Calculated properties

| Formula | System | Functional | Magnetic moment within the O's atomic spheres (at 4.23 fs) [μB] | Magnetic moment within the O's atomic spheres (at 8.79 fs) [μB] | Magnetic moment within the O's atomic spheres (at 12.97 fs) [μB] | Magnetic moment within the O's atomic spheres (at 18.6 fs) [μB] | Magnetic moment within the O's atomic spheres (at 25.14 fs) [μB] | Magnetic moment within the O's atomic spheres (at 31.26 fs) [μB] |
|---|---|---|---|---|---|---|---|---|
| monoclinic HfO2(001), bare and reconstructed | recoil ejection of O from the surface, single trajectory, O bonded to 4 Hf atoms of the slab and 2.13 Å lower than the highest atom, given 13.89 eV of kinetic energy along the outward normal, 1.06 nm² supercell, T = 0 K | r2SCAN molecular dynamics | 0.00 | 0.00 | 0.00 | 0.00 | 0.72 | 0.89 |